Simulation summary

formula  symmetry  functional  bulk modulus B [GPa]
K5Te  Pmmn  DFT-r2SCAN  5
Mn₄Ti₃Ge₅O₂₀  P-1, No. 2  r²SCAN+U  140